Simulation summary

- C₆H₃F₅O₃Se (P1̄, triclinic), at 1 gigapascals: optPBE-vdW cell volume per atom 10.9 Å^3/atom
- C₆H₈I₄Hg₂N₂ (P1̄, triclinic), at 4 gigapascals: PET-OMat-S+D3(BJ) (machine-learned potential) cell volume per atom 14.2 Å^3/atom